DFT results

Compound, System, Method, Remark, Solute segregation energy to the energetically preferred site from a substitutional site in bulk RhAl (negative if bound) [eV]
Ag substituting for Rh at the Σ3 (111)[1-10] symmetric tilt grain boundary in CsCl-type RhAl, one solute atom per 0.61 nm², DFT-r2SCAN, not checked against measurements, -1.29